First-principles data

Formula & Case & Theory & Remark & Segregation energy with the solute's ground-state site in bulk CuAl2 taken as zero (negative when bound) [eV] \\
\hline
interstitial C at the asymmetric 31° grain boundary (-5 -3 4)/(-3 2 1) in θ-CuAl2 & site ranked 50 of 95 from the most stable by a learned potential, 0.91 solute atoms per nm² & r²SCAN & not checked against measurements & 0.32 \\